Simulation summary

crystal  space group  system  method  remark  energy of formation [eV]
Ta3V2C5  R-3m  neutral Ta vacancy (site 1 of 2), 40-atom cell, from the pure elements  DFT (PBEsol)  -  4.5
double perovskite LiLa2RuO6  -  neutral H interstitial defect, 40-atom cell, from the pure elements  DFT (PBEsol)  not the ground state  -0.3
LaYNiCu  Amm2  neutral Ni-on-Cu antisite, 24-atom cell, from the pure elements  DFT (PBEsol)  -  -0.3
Sc4Ga2CN  P-3m1  neutral Sc vacancy (next to 3 C), 32-atom cell, from the pure elements  hybrid DFT (HSE06)  doubtful: it includes the strain energy of another functional's geometry  6.3
Ca3YPt4  I4/mmm  neutral Y-on-Ca antisite (8-fold site), 32-atom cell, from the pure elements  BEEF-vdW  doubtful: it includes the strain energy of another functional's geometry  -0.9
SrRhGe3  I4mm  neutral Ge-on-Rh antisite, 25-atom cell, from the pure elements  DFT (PBEsol)  -  1.7
TiPtS4  P-3m1  neutral Ti-on-Pt antisite, 36-atom cell, from the pure elements  r²SCAN+D3(BJ)  -  -2.7
Sr2PdCu4Sb3  P-4m2  neutral Sr interstitial, 30-atom cell, from the pure elements  hybrid DFT (HSE06)  doubtful: it includes the strain energy of another functional's geometry  3.0
Hf2SnSe6  C2/m  neutral Se vacancy (next to 3 Hf), 27-atom cell, from the pure elements  rVV10  -  2.0
Zr5Ti5Ge6  Amm2  neutral Ge-on-Ti antisite (8-fold site), 32-atom cell, from the pure elements  DFT (PBEsol)  -  1.9
SrNiO3  Pm-3m  neutral Sr vacancy, 40-atom cell, from the pure elements  DFT (r2SCAN)  doubtful: the cells may be in different spin or electronic states, so their differences needn't come from the stated change  10.0
CmPt2  Fd-3m  neutral Cm incorporated on the Pt sublattice, 24-atom cell, Cm-rich  DFT (LDA)  -  0.6
TaW2Mo3C3  Cm  neutral C vacancy (next to 2 Mo, 2 Ta and 2 W), 27-atom cell, from the pure elements  WC  doubtful: it includes the strain energy of another functional's geometry  1.3
HfSn3S5Se3  Pm  neutral Se-on-S antisite (site 5 of 5), 36-atom cell, from the pure elements  PET-OMat-S (machine-learned potential)  doubtful: it includes the strain energy of another functional's geometry  0.1
Sn5Ge4Si7  Pm  neutral Ge vacancy (site 3 of 4), 32-atom cell, from the pure elements  hybrid DFT (HSE06)  doubtful: it includes the strain energy of another functional's geometry  0.8
Sn2Ge3SeTe4  Cm  neutral Ge-on-Te antisite (site 4 of 4), 30-atom cell, from the pure elements  hybrid DFT (HSE06)  doubtful: it includes the strain energy of another functional's geometry  1.8
Mg3MnO4  Cmmm  neutral Mn vacancy, 32-atom cell, from the pure elements  WC  doubtful: it includes the strain energy of another functional's geometry  0.9
Sc3Pd2In4  P-6  neutral Sc-on-In antisite (9-fold site), 27-atom cell, from the pure elements  DFT (r2SCAN)  -  1.5
In3Al2NP4  Cm  neutral Li interstitial defect, 30-atom cell, from the pure elements  PET-OMat-S (machine-learned potential)  -  -0.5
YSc2O4  Cmcm  neutral O vacancy (next to 4 Sc), 42-atom cell, from the pure elements  hybrid DFT (HSE06)  doubtful: it includes the strain energy of another functional's geometry  6.4
Pb8S5Se3  Pm  neutral Pb-on-S antisite (site 1 of 5), 32-atom cell, from the pure elements  DFT (LDA)  doubtful: it includes the strain energy of another functional's geometry  3.0
Zr4NbCN4  R-3m  neutral Nb-on-Zr antisite (next to 3 C and 3 N), 30-atom cell, from the pure elements  r²SCAN+SOC  doubtful: it includes the strain energy of another functional's geometry  1.2
WMoSe3Te  Pmm2  neutral Se interstitial, 24-atom cell, from the pure elements  hybrid DFT (HSE06)  doubtful: it includes the strain energy of another functional's geometry  2.8
C49 TiSi2  Cmcm  neutral Ti vacancy, 30-atom cell, Ti-rich  hybrid DFT (HSE06)  doubtful: it includes the strain energy of another functional's geometry  3.2
Ta3Ir5  Cmmm  neutral Ir vacancy (site 1 of 3), 32-atom cell, Ir-rich  DFT (r2SCAN)  -  2.3
Y8Si3PTe4  R-3m  neutral native Si interstitial, 32-atom cell, from the pure elements  DFT (r2SCAN)  -  2.5
CdZnSSe  R3m  neutral Se vacancy (site 3 of 4), 48-atom cell, from the pure elements  MACE-MPA-0 (machine-learned potential)  -  2.0
In3Ga4Sb7  P1  neutral Ga vacancy (site 1 of 4), 28-atom cell, from the pure elements  BEEF-vdW  doubtful: it includes the strain energy of another functional's geometry  1.4
SrMgPt2Si2  P-3m1  neutral Si vacancy, 54-atom cell, from the pure elements  DFT (PBEsol)  doubtful  1.6
RuCu2Al3  P4/mmm  neutral Ru vacancy, 24-atom cell, from the pure elements  optB88-vdW  doubtful: it includes the strain energy of another functional's geometry  1.7
Cu3Au-type Sc3In  -  neutral In vacancy, 32-atom cell, Sc-rich  DFT (LDA)  doubtful: it includes the strain energy of another functional's geometry  2.6
Cd4HgZn3Se8  Cm  neutral Cd vacancy (site 1 of 4), 32-atom cell, from the pure elements  DFT (r2SCAN)  -  3.5